We ran DFT-r2SCAN on Hg7Sb2OF14 (space group P1) and found that its net magnetization is 0.00 μB/atom.
When TaCrH3 (space group P4/nmm) is calculated with DFT-r2SCAN, the net magnetization is 0.00 μB/atom.
When Lu2NCl2 (space group P-3m1) is calculated with r²SCAN+rVV10, the net magnetization is 0.00 μB/atom.
We ran r²SCAN+D4 on rhombohedral Sb2Te3 (space group R-3m) and found that its net magnetization is 0.00 μB/atom.
When SrLiSb (space group Pnma) is calculated with DFT-HSE06, the net magnetization is 0.00 μB/atom.
We ran r²SCAN+rVV10 on RbSnAs (space group P63mc) and found that its net magnetization is 0.00 μB/atom.
We ran DFT-r2SCAN on La3InAl2H18 (space group P-3) and found that its net magnetization is 0.00 μB/atom.
We ran r²SCAN+rVV10 on RuYB2 (space group Pnma) and found that its net magnetization is 0.00 μB/atom.